According to LDA, a two-dimensional (2D) nanosheet of cupric oxide (in the unit cell of SnO) has a density of states within about 0.4 eV of the Fermi level of 0.472 states/eV per atom. According to GGA-PBEsol, Co9Cu5 intermetallic in P3m1 ((0001) in-plane biaxial strain of -0.8%) has a density of states within about 0.4 eV of the Fermi level of 0.881 states/eV per atom, a spin polarisation near the Fermi level of -52.84 %, a largest spin moment on one atom of 1.635 μB, an energy relative to the unstrained cell of 2.117 meV/atom and a mean in-plane stress, positive in tension of -3.913 GPa.